r2SCAN with spin-orbit coupling, by independent particles and with the shift to HSE06's gap, at long wavelengths predicts that Ca₂Pt₃O₈ (space group R3̄m) (gap: HSE06, wavelength: 589, thickness: 500) has a long-wave refractive index by independent particles with spin-orbit coupling of 2.21 and a long-wave birefringence by independent particles with spin-orbit coupling of 0.213.

r2SCAN with spin-orbit coupling, by independent particles and with the shift to HSE06's gap, at long wavelengths predicts that HgCd₂Se₂S (space group Imm2) (gap: HSE06, wavelength: 589, thickness: 500) has a long-wave refractive index by independent particles with spin-orbit coupling of 2.64 and a long-wave birefringence by independent particles with spin-orbit coupling of 0.005.

r2SCAN with spin-orbit coupling, by independent particles and with the shift to HSE06's gap, at long wavelengths gives double perovskite Ba₂YBiO₆ (gap: HSE06, wavelength: 589, thickness: 500) a long-wave refractive index by independent particles with spin-orbit coupling of 2.01 and a long-wave birefringence by independent particles with spin-orbit coupling of 0.000.